## GaCoRe₂ (No. 225)
r2SCAN results
density of states within about 0.2 eV of the Fermi energy: 1.126 states/eV per atom
spin polarisation in the vicinity of the Fermi level: -50.31 %
maximum spin magnetic moment on a single atom: 1.466 μ_B

## InGaAsSb (No. 160), +4.5% uniaxial deformation along [0001], cell otherwise fixed
LDA results
average nearest-neighbor distance ⟨dNN⟩: 2.571 Å
shortest In–X distance (X in the first shell): 2.648 Å
longest center-to-vertex distance in the In coordination polyhedron: 2.889 Å

## AlGaIn₂O₄ (No. 164)
MACE-MPA-0 (machine-learned potential) results
remark: without LO-TO splitting
highest optical phonon frequency at Γ: 585 cm^-1

## ZrTaW4N6 (P3m1), +0.5% biaxial strain in the (0001) plane
PBEsol results
calculated band gap Eg: 0.00 eV

## VLuS₄ (No. 141), -2% uniaxial deformation along [110]
PET-OMat-S+D3(BJ) (machine-learned potential) results
strain energy per atom: 0.579 meV/atom
stress along the uniaxial loading direction (positive for tension): -0.398 GPa

## ordered Si₀.₅Ge₀.₅ (No. 187), (101̄0) biaxial strain, ε = +0.8%
HSE06 results
remark: doubtful: the step to a band edge, which was taken from another method's bands, may not hold here
calculated direct band gap: 0.713 eV

## NbHfC₂ (No. 123)
BLYP results
calculated band gap Eg: 0.00 eV

## Pt₂EuS₃ (No. 92)
PBE+U results
lattice parameter a: 6.821 Å
lattice parameter c: 12.11 Å

## Ag (Im-3m)
PBEsol results
mass per unit volume: 10.68 g/cc
average nearest-neighbor distance ⟨dNN⟩: 2.793 Å
lattice parameter a: 3.225 Å
⟨dNN⟩ (Ag site, 8-fold coordination): 2.793 Å
lab value: Ag (Fm-3m): density 10490 kg/m³, or 10.49 g/cm³ (>99% pure)

## Co₃Ru₃MoW (No. 6)
SevenNet-l3i5 (machine-learned potential) results
bulk modulus: 273 GPa

## MgBaS₂O₇ (No. 40)
SevenNet-0+D3(BJ) (machine-learned potential) results
volume per atom: 12.6 Å3/atom

## tungsten (W)
PBEsol results
lattice parameter a: 3.156 Å
mass per unit volume: 19.41 g/cc
average nearest-neighbor distance ⟨dNN⟩: 2.734 Å
shortest W–X distance (X in the first shell): 2.734 Å
longest center-to-vertex distance in the W coordination polyhedron: 2.734 Å
lab value: a = 3.165 Å (bcc, 298 K), density 19.35 g/cm³ (A2)